Computed values

crystal, symmetry, system, theory, remark, result
AuLaOS, Cmme, -, PBEsol, -, conduction-band effective mass 0.30 mₑ
ZrTe2, R-3m, at 4.5 GPa, r2SCAN+D3(BJ), -, (V − V_0)/V_0 -11.47 %
ClF, P2_1/c, -, HSE06+D3, -, atomic volume 21.4 Å^3/atom
Ga2CaSi2, P-3m1, -, MS-B86bl, -, atomic volume 21.4 Å^3/atom
Zn7S6Te, Imm2, -, PBEsol+D3(BJ), -, direction-averaged hole mass m_h (harmonic mean) 0.369 mₑ
AgZnCa3Ba, Imm2, -, PBEsol, -, polycrystalline longitudinal sound velocity 3.360 km/s; transverse wave speed c_T in a polycrystalline solid 1.916 km/s; elastic Debye temperature θ_D 200.5 K
AuC4N3, Ima2, -, r2SCAN+D4, doubtful: it includes the strain energy of another functional's geometry, heat of formation 0.51 eV per atom
Rb2CdBr4, I4/mmm, -, HSE06, -, computed bandgap energy 3.59 eV